DFT results

additional ruthenium atom in the amorphous ZrSiO$_4$ matrix, defect charge +1, ensemble average over cells by r2SCAN meta-GGA (remark: a learned potential made the glass) => Bader charge of ruthenium (Ru) at the saddle point of the diffusion hop 0.77 e, total magnetic moment at the transition state of migration 1 μ_B, nearest-neighbour distance of Ru at the migration saddle point 1.96 Å, strain energy of the amorphous host at the migration saddle point 2.00 eV
interstitial Ru in amorphous SiBCN containing 8% H, charge state 0, ground-state site in each structural model, averaged over models by r2SCAN meta-GGA (remark: the glass is a bond-switching model; the guest binds to a flaw of the glass in some cells) => net Bader charge of Ru -0.08 e
clean Ru(0001) surface, surface Ru atom (bonded to 9 Ru, and to 2 C of the adsorbate; 0.1 Å above the adsorbate-free surface's top heavy atom; one of 2 alike) beside intact adsorbed CpH, adsorbate coverage of 0.99 per nm² by r2SCAN on r2SCAN+rVV10 geometries => Bader effective charge of ruthenium in the ground state 0.08 e, net Bader charge of the core-ionized ruthenium atom, core-hole charge included -0.22 e
clean Pd(111) surface, Ru atom (bonded to 7 C, and to 3 Pd of the surface) of intact adsorbed Ru(EtCp)2, adsorbate coverage of 0.95 per nm² by r2SCAN on r2SCAN+rVV10 geometries (remark: partly dissociated, with a bond stretched by over 18%) => Bader effective charge of ruthenium in the ground state 0.57 e, net Bader charge of the core-ionized ruthenium atom, core-hole charge included 0.23 e, extra electrons in the adsorbate's Bader volumes with the core hole relative to the ground state (overestimate of charge transfer) 1.09
Si$_{0.5}$Ge$_{0.5}$(100) with Si–OH and Ge–H on every dimer, alternating sides along the dimer row, Ru atom (in O3Ru; bonded to 3 O, and to Ge of the surface) of reacted RuO4 (split into O2Ru (on Ge and Si), O (on Si) and O (on Ge and Si)), adsorbate coverage of 0.82 per nm² by r2SCAN on r2SCAN+rVV10 geometries (remark: one random arrangement of the alloy; other products may be lower) => Bader effective charge of ruthenium in the ground state 1.03 e